First-principles data

Calculations on Ba2MoO8RuSr2 (Amm2) (+2% biaxial strain parallel to (001)) with PBE yield an a of 5.706 Å, a lattice constant b of 5.710 Å, a length of lattice vector c of 13.11 Å, a ρ_calc of 6.025 g/cm3, an average nearest-neighbour interatomic distance of 2.175 Å and a minimum distance from Mo to its nearest neighbors of 1.961 Å.

With PBEsol, we obtain for Ag (Im-3m) an a of 3.225 Å, a ρ_calc of 10.68 g/cm3 and an average nearest-neighbour interatomic distance of 2.793 Å. When Ag (phase not stated) is measured, the density is 10.5 g/cm³ (293 K, cubic).

With PBEsol, we obtain for ordered Mg0.25Zn0.75S0.75Se0.25 (R3m) (+1.5% uniaxial deformation along [1-100]) an a of 3.925 Å, a length of lattice vector c of 38.06 Å, a ρ_calc of 3.922 g/cm3, an average nearest-neighbour interatomic distance of 2.354 Å, a minimum distance from Se to its nearest neighbors of 2.415 Å and a distance from selenium to the furthest atom in its first coordination sphere of 2.439 Å.

Calculations on AgAl12CuPt2 (P3m1) (P = 20 GPa) with r2SCAN yield an a of 4.163 Å, a length of lattice vector c of 15.00 Å, a ρ_calc of 6.532 g/cm3 and an average nearest-neighbour interatomic distance of 2.444 Å.